Computed values

GGA-PBEsol predicts that a (101) film of RuCo4Al5 (about 11 Å thick ({510} on the underlying cubic axes), with Cu for the outermost Al) has a density of electronic states g(E) within roughly 0.2 eV on either side of the Fermi level of 0.664 states/eV per atom, a spin polarisation near the Fermi level of -19.29 % and a maximum local spin moment of 1.469 μ_B.